Compound; Space group; Case; Functional; Remark; Result
Ta5GeB2; I4/mcm; r2SCAN structure; r²SCAN + spin-orbit coupling + Boltzmann transport with a constant relaxation time; the same calculation in r2SCAN missed its lab check on Hall coefficients for a constant mean free path; "ordinary R_H at 295 K (H ∥ a, low-field limit, negative if electron-like) 5.37 ×10⁻¹⁰ m³/C; ordinary Hall coefficient R_0 in the low-field limit (T = 295 K, H ∥ c, negative for electrons) 2.51 ×10⁻¹⁰ m³/C; direction-averaged ordinary low-field Hall coefficient R_H at 295 K (negative for electrons) 4.42 ×10⁻¹⁰ m³/C"
Mg2Ru5B4; Pbam; r2SCAN structure, axes c < a < b; r²SCAN + Boltzmann transport with a constant relaxation time; "this method missed its lab check on Hall coefficients for a constant mean free path; a component's sign depends on the scattering that is assumed; so anisotropic that a polycrystal's value can lie far from the mean"; "ordinary R_H at 295 K (H ∥ a, low-field limit, negative if electron-like) 4.16 ×10⁻¹⁰ m³/C; ordinary low-field Hall coefficient R_H for B ∥ b at 295 K (negative for electrons) 5.01 ×10⁻¹⁰ m³/C; ordinary Hall coefficient R_0 in the low-field limit (T = 295 K, H ∥ c, negative for electrons) 2.33 ×10⁻¹⁰ m³/C; direction-averaged ordinary low-field Hall coefficient R_H at 295 K (negative for electrons) 3.83 ×10⁻¹⁰ m³/C"
CaPtSb; Pnma, orthorhombic; r²SCAN meta-GGA geometry, axes labelled c, a, b from longest to shortest; HSE06 + Boltzmann transport with a constant mean free path; "the same calculation in r2SCAN missed its lab check; a component's sign depends on the scattering that is assumed; so anisotropic that a polycrystal's value can lie far from the mean"; "ordinary R_H at 295 K (H ∥ a, low-field limit, negative if electron-like) 5.79 ×10⁻¹⁰ m³/C; ordinary low-field Hall coefficient R_H for B ∥ b at 295 K (negative for electrons) -1.82 ×10⁻¹⁰ m³/C; ordinary Hall coefficient R_0 in the low-field limit (T = 295 K, H ∥ c, negative for electrons) 3.31 ×10⁻¹⁰ m³/C; direction-averaged ordinary low-field Hall coefficient R_H at 295 K (negative for electrons) 2.42 ×10⁻¹⁰ m³/C"
RbAgF3; I4/mcm, tetragonal; r2SCAN-relaxed structure; r²SCAN + Boltzmann transport with a constant mean free path; "this method missed its lab check; the mean Hall coefficient's sign depends on the scattering that is assumed; the bands' parts of the mean Hall coefficient nearly cancel, so unequal scattering could change even its sign"; "ordinary R_H at 295 K (H ∥ a, low-field limit, negative if electron-like) -6.50 ×10⁻¹⁰ m³/C; ordinary Hall coefficient R_0 in the low-field limit (T = 295 K, H ∥ c, negative for electrons) 3.13 ×10⁻¹⁰ m³/C; direction-averaged ordinary low-field Hall coefficient R_H at 295 K (negative for electrons) -3.29 ×10⁻¹⁰ m³/C"
antiperovskite Y3TlC; -; r2SCAN-relaxed structure; r²SCAN + spin-orbit coupling + Boltzmann transport with a constant relaxation time; "the same calculation in r2SCAN missed its lab check on Hall coefficients for a constant mean free path; its Fermi surface is small, so slight doping could change this greatly"; ordinary Hall coefficient R_0 in the weak-field limit at 295 K (negative for electron-like carriers) -285 ×10⁻¹⁰ m³/C
NaTl-type LiCd; Fd-3m; -; PBEsol + Boltzmann transport with electron-phonon scattering; the same calculation in r2SCAN missed its lab check on Hall coefficients for a constant mean free path; "ordinary Hall coefficient R_0 in the weak-field limit at 295 K (negative for electron-like carriers) 1.50 ×10⁻¹⁰ m³/C; phonon-limited Hall mobility μ_H at 295 K 19 cm2/V·s"
LaIr2; Fd-3m, cubic; r2SCAN-relaxed structure; r²SCAN + Boltzmann transport with a constant relaxation time; this method missed its lab check on Hall coefficients for a constant mean free path; ordinary Hall coefficient R_0 in the weak-field limit at 295 K (negative for electron-like carriers) -6.58 ×10⁻¹⁰ m³/C
Ti2Ni-type Hf2Rh; -; r2SCAN-relaxed structure; r²SCAN + Boltzmann transport with a constant relaxation time; "this method missed its lab check on Hall coefficients for a constant mean free path; the mean Hall coefficient's sign depends on the scattering that is assumed; may not be converged"; ordinary Hall coefficient R_0 in the weak-field limit at 295 K (negative for electron-like carriers) 0.599 ×10⁻¹⁰ m³/C
SrAu2In2; Pnma; r2SCAN structure, axes b < a < c; PBEsol + Boltzmann transport with a constant mean free path; the same calculation in r2SCAN missed its lab check; "ordinary R_H at 295 K (H ∥ a, low-field limit, negative if electron-like) 0.214 ×10⁻¹⁰ m³/C; ordinary low-field Hall coefficient R_H for B ∥ b at 295 K (negative for electrons) 2.91 ×10⁻¹⁰ m³/C; ordinary Hall coefficient R_0 in the low-field limit (T = 295 K, H ∥ c, negative for electrons) 1.25 ×10⁻¹⁰ m³/C; direction-averaged ordinary low-field Hall coefficient R_H at 295 K (negative for electrons) 1.46 ×10⁻¹⁰ m³/C"
MgIr2; P63/mmc, hexagonal; r2SCAN-relaxed structure; HSE06 + Boltzmann transport with a constant relaxation time; the same calculation in r2SCAN missed its lab check on Hall coefficients for a constant mean free path; "ordinary R_H at 295 K (H ∥ a, low-field limit, negative if electron-like) 1.79 ×10⁻¹⁰ m³/C; ordinary Hall coefficient R_0 in the low-field limit (T = 295 K, H ∥ c, negative for electrons) 3.80 ×10⁻¹⁰ m³/C; direction-averaged ordinary low-field Hall coefficient R_H at 295 K (negative for electrons) 2.46 ×10⁻¹⁰ m³/C"
LiLuSn; P63mc, hexagonal; r2SCAN-relaxed structure; r²SCAN + Boltzmann transport with a constant relaxation time; "this method missed its lab check on Hall coefficients for a constant mean free path; a component's sign depends on the scattering that is assumed"; "ordinary R_H at 295 K (H ∥ a, low-field limit, negative if electron-like) 4.02 ×10⁻¹⁰ m³/C; ordinary Hall coefficient R_0 in the low-field limit (T = 295 K, H ∥ c, negative for electrons) 14.9 ×10⁻¹⁰ m³/C; direction-averaged ordinary low-field Hall coefficient R_H at 295 K (negative for electrons) 7.64 ×10⁻¹⁰ m³/C"
Mg4Rh7As6; Im-3m, cubic; r2SCAN-relaxed structure; PBEsol + Boltzmann transport with a constant mean free path; the same calculation in r2SCAN missed its lab check; ordinary Hall coefficient R_0 in the weak-field limit at 295 K (negative for electron-like carriers) -1.94 ×10⁻¹⁰ m³/C
zirconium diphosphide; Pnma, orthorhombic; r²SCAN meta-GGA geometry, axes labelled c, a, b from longest to shortest; LAK + Boltzmann transport with a constant relaxation time; "the same calculation in r2SCAN missed its lab check on Hall coefficients for a constant mean free path; the mean Hall coefficient's sign depends on the scattering that is assumed; so anisotropic that a polycrystal's value can lie far from the mean"; "ordinary R_H at 295 K (H ∥ a, low-field limit, negative if electron-like) 27.7 ×10⁻¹⁰ m³/C; ordinary low-field Hall coefficient R_H for B ∥ b at 295 K (negative for electrons) -20.0 ×10⁻¹⁰ m³/C; ordinary Hall coefficient R_0 in the low-field limit (T = 295 K, H ∥ c, negative for electrons) 8.41 ×10⁻¹⁰ m³/C; direction-averaged ordinary low-field Hall coefficient R_H at 295 K (negative for electrons) 5.38 ×10⁻¹⁰ m³/C"
MgAl2; I41/amd, tetragonal; r2SCAN-relaxed structure; HSE06 + Boltzmann transport with a constant relaxation time; the same calculation in r2SCAN missed its lab check on Hall coefficients for a constant mean free path; "ordinary R_H at 295 K (H ∥ a, low-field limit, negative if electron-like) -0.016 ×10⁻¹⁰ m³/C; ordinary Hall coefficient R_0 in the low-field limit (T = 295 K, H ∥ c, negative for electrons) -0.105 ×10⁻¹⁰ m³/C; direction-averaged ordinary low-field Hall coefficient R_H at 295 K (negative for electrons) -0.046 ×10⁻¹⁰ m³/C"
Nb2Be17; R-3m, rhombohedral; r2SCAN-relaxed structure; r²SCAN + spin-orbit coupling + Boltzmann transport with a constant relaxation time; the same calculation in r2SCAN missed its lab check on Hall coefficients for a constant mean free path; "ordinary R_H at 295 K (H ∥ a, low-field limit, negative if electron-like) 4.76 ×10⁻¹⁰ m³/C; ordinary Hall coefficient R_0 in the low-field limit (T = 295 K, H ∥ c, negative for electrons) 1.08 ×10⁻¹⁰ m³/C; direction-averaged ordinary low-field Hall coefficient R_H at 295 K (negative for electrons) 3.54 ×10⁻¹⁰ m³/C"
SrRu2P2; I4/mmm, tetragonal; r2SCAN-relaxed structure; r²SCAN + Boltzmann transport with a constant mean free path; this method missed its lab check; "ordinary R_H at 295 K (H ∥ a, low-field limit, negative if electron-like) 4.39 ×10⁻¹⁰ m³/C; ordinary Hall coefficient R_0 in the low-field limit (T = 295 K, H ∥ c, negative for electrons) -3.43 ×10⁻¹⁰ m³/C; direction-averaged ordinary low-field Hall coefficient R_H at 295 K (negative for electrons) 1.79 ×10⁻¹⁰ m³/C"